Computed values

a single Cu adatom on two layers of pseudomorphic Au on Ru(0001); transition-state theory on PBEsol with r²SCAN+rVV10's prefactor (remark: not checked against measurements; the added element's arrangement is assumed; only a scale, as the barrier is under 3 kT); rate per path of hopping in the easiest direction (25 °C): 1.4e+11 s⁻¹; rate per path of hopping in the easiest direction (100 °C): 2.6e+11 s⁻¹; rate per path of hopping in the easiest direction (250 °C): 5e+11 s⁻¹; rate per path of hopping in the easiest direction (400 °C): 7.3e+11 s⁻¹